Simulation summary

monoclinic HfO2 (space group No. 14), C_i, net spin 1 μB at charge +3 and 0 μB at charge +2, in a metastable form at charge +3
functional: HSE06
remark: one charge is never the lowest (negative U)
charge-state transition level (2+/3+) referenced to the VBM: 0.83 eV
charge-state transition level (2+/3+) under the CBM: 4.89 eV

3C-SiC (space group No. 216), Cu_C
functional: DD-RSH-CAM
remark: less sure for a partly filled d or f shell; a lower state may be missing; this method missed its lab check
charge-state transition level (1+/2+) referenced to the VBM: 1.58 eV
charge-state transition level (1+/2+) under the CBM: 0.87 eV
charge-state transition level (0/1+) referenced to the VBM: 1.95 eV
charge-state transition level (0/1+) under the CBM: 0.49 eV